DFT-HSE06 run on rutile GeO2 [P42/mnm], W on Ge's site, charge +1, spin 1/2, about D2h symmetry, nucleus: Ge with 6 O at 1.85 to 1.92 Å, 2.95 Å from the atom with the most spin, mean of 2 alike (remark: the isotropic part lacks core polarization) finished: ⁷³Ge principal hyperfine coupling constant of smallest magnitude = -62.0 MHz, germanium-73 hyperfine tensor eigenvalue with the middle absolute value = -62.5 MHz, germanium-73 hyperfine interaction along the principal axis of strongest coupling = -65.1 MHz